Simulation summary

According to r²SCAN, Th2PON (Amm2) has a formation energy of -2.51 eV/atom. According to r²SCAN, Th5Li2As2O8 (I4/mmm) (temperature: 300) has a lattice thermal conductivity in its best direction at 300 K by the Boltzmann equation in r2SCAN of 10.01 W/(m K), a mean lattice thermal conductivity with one isotope of each element at 300 K by the Boltzmann equation in r2SCAN of 7.87 W/(m K), a share of the heat-carrying phonons' scattering that is by four-phonon collisions at 300 K by the Boltzmann equation in r2SCAN of 5 % and a free path beyond which half of the heat is carried at 300 K by the Boltzmann equation in r2SCAN of 21.2 nm. At the r²SCAN level, Mg2SiO4 (dimagnesium silicate) (Fd-3m) shows an electron effective mass of 0.41 m_e. At the r²SCAN level, lead titanium chloride (PbTi4Cl4) (P-3m1) shows a least plasma energy over polarisations of 0.02 eV, a share of sunlight that a flat surface absorbs of 53 %, a plasmonic quality −ε1/ε2 at 633 nm of 0.00, a reflectance at 633 nm of 40 % and a transmittance of daylight through a film 10 nm thick of 31 %. According to r2SCAN+rVV10, InCsSBr2 (P2_1/c) has a density of 4.05 g/cm³ and a cohesive energy of 3.18 eV/atom. At the HSE level, AgBiTe2 (silver bismuth ditelluride) (R-3m) shows a calculated band gap of 0.30 eV. When AgBiTe2 (rocksalt (B1), Fm-3m) is measured, the band gap is 0.3 eV. At the r²SCAN level, CdTl2As2Te5 (R3m) shows a density of 6.80 g/cm³, an energy above competing phases of 49 meV/atom and a cohesive energy of 2.42 eV/atom. At the r2SCAN+rVV10 level, cesium thallium telluride (CsTlTe) (R3m) shows a density of 5.72 g/cm³, an energy above competing phases of 11 meV/atom and a cohesive energy of 2.66 eV/atom. According to r²SCAN, cerium ruthenium carbide (CeRuC2) (Amm2) has a volume of 14.1 Å³/atom. At the r2SCAN+rVV10 level, KB2PO6 (Cc) shows a calculated band gap of 6.23 eV. According to r2SCAN+rVV10, from the Fermi surface, monoclinic thorium dicarbide has a mean plasma frequency of 5.78 eV. According to r²SCAN, CoLiSeS (P3m1) has a volume of 15.4 Å³/atom. According to HSE, Ba2SrSn2O7 (I4/mmm) has a calculated least direct gap of 4.23 eV. According to r²SCAN, intermetallic Mg2Pt5Zn3 (Pmmm) has a resistivity at 300 K of a square wire 8 nm wide in r2SCAN of 11.4 μΩ cm. According to r²SCAN, thallium barium silver telluride (TlBa2AgTe4) (I-42m) has a magnetic moment of 0.00 μB/atom. At the HSE level, Sb3S4Cl (C2/m) shows a calculated least direct gap of 0.95 eV and a calculated band gap with spin-orbit coupling of 0.42 eV. According to isotropic Eliashberg theory in PBEsol, intermetallic LaRhIn5 (P4/mmm) has a superconducting temperature by isotropic Eliashberg theory of 0.0 K. At the HSE level, cesium beryllium bromide (CsBeBr3) (Immm) shows a calculated least direct gap of 6.18 eV. At the phonons alone in PBEsol, at 300 K level, strontium silver arsenide (SrAg2As2) (I4/mmm) shows a mean free path of electrons at 300 K of 3.5 nm. According to r2SCAN+rVV10, from the Fermi surface, lanthanum platinum hydride (LaPtH3) (Cmcm) has a mean plasma frequency of 4.67 eV. According to r²SCAN, AgLa3GeS7 (P6_3) (remark: without LO-TO splitting) has a highest zone-center phonon of 419 cm-1. According to r²SCAN, intermetallic AcPd3 (P6_3/mmc) has a volume of 20.1 Å³/atom. At the r2SCAN+rVV10 level, ScSI (Pmmn) shows a formation energy of -1.88 eV/atom. At the r²SCAN level, ZnF2 (zinc difluoride) (Pa-3) (temperature: 300) shows a share of the heat-carrying phonons' scattering that is by four-phonon collisions at 300 K by the Boltzmann equation in r2SCAN of 7 % and a free path beyond which half of the heat is carried at 300 K by the Boltzmann equation in r2SCAN of 9.6 nm. At the r2SCAN+rVV10 level, VO(OH)2 (oxovanadium(IV) hydroxide) (Amm2) shows a magnetic moment of 0.00 μB/atom. At the r2SCAN+rVV10 level, TaScO2F4 (Amm2) shows a volume of 15.5 Å³/atom. According to HSE, BiGaO3 (R3c) has a static dielectric constant of 32.6. At the optB86b-vdW level, K2P2S6 (Immm) shows a formation energy of -0.71 eV/atom. According to r²SCAN, half-Heusler SnNiTh has a ratio of the best direction's lattice thermal conductivity to the worst's at 300 K by the Boltzmann equation in r2SCAN of 1.00, a lattice thermal conductivity in its worst direction at 300 K by the Boltzmann equation in r2SCAN of 6.50 W/(m K), a mean width of the phonons, as a share of their frequency, at 300 K by the Boltzmann equation in r2SCAN of 1.2 %, a lattice thermal conductivity in its best direction at 300 K by the Boltzmann equation in r2SCAN of 6.50 W/(m K), a free path beyond which half of the heat is carried at 300 K by the Boltzmann equation in r2SCAN of 28.5 nm and a mean lattice thermal conductivity with one isotope of each element at 300 K by the Boltzmann equation in r2SCAN of 6.59 W/(m K). At the r2SCAN, of the electrons alone level, Ba5Se3Cl4 (R-3m) shows a birefringence of 0.065 and a refractive index of 1.941. According to GGA-PBEsol, intermetallic In4Sn (P3m1) (wavelength: 633, thickness: 10) has a chroma C* of 0.00, a share of sunlight that a flat surface absorbs of 9 %, a transmittance of daylight through a film 10 nm thick of 14 %, a width of the hyperbolic range of photon energy of 0.00 eV, a contrast of the reflectance between polarisations at 633 nm of 0 points and a mean absorption of a small sphere in water from 400 to 700 nm of 3.3 μm² per μm³. At the r²SCAN level, Ga5Ca5Si3H2 (R3m) shows a volume of 20.4 Å³/atom.